DFT results

NaY2OsO6 [#14] by HSE06 => computed energy band gap 2.7 eV
Y6RhAu5 [#71] by r2SCAN => computed energy band gap 0.0 eV
C16H12N2O4S [#2] by HSE06 => computed energy band gap 3.3 eV
Sr2Cu3Ga5 [#115] by r2SCAN => computed energy band gap 0.0 eV
Tl3Bi3PaS8 [#166] by r2SCAN+rVV10 => computed energy band gap 0.1 eV
Ba2MgZrS5 [#36] by HSE06 => computed energy band gap 2.0 eV
Pt2AuIn [#47] by r2SCAN => computed energy band gap 0.0 eV
Cs5USe5 [C2/m] by r2SCAN+rVV10 => computed energy band gap 1.1 eV
α-hafnium oxide phosphate by GW (G0W0@r2SCAN) => computed energy band gap 8.1 eV
K2YGaI6 [#146] by r2SCAN+rVV10 => computed energy band gap 2.8 eV
Zr2Te3 [P21/m] by HSE06 => computed energy band gap 0.0 eV
Sr2LaV3O9 [#12] by HSE06 => computed energy band gap 1.3 eV
CuNbO3 [#167] by HSE06 => computed energy band gap 1.4 eV; vs measured: CuNbO3 (C2/m): band gap 2.0 eV (approximate value)
CaTiW(PO4)3 [#9] by r2SCAN+U => computed energy band gap 1.0 eV
RbYCo2Cl8 [#12] by HSE06 => computed energy band gap 4.4 eV
BaZr2O5 [#12] by HSE06 => computed energy band gap 4.7 eV